At the HSE06 level, SrAu2Ga2 (P4/nmm, No. 129) (at 4 GPa) shows a mean atomic volume of 20.6 Å³/atom.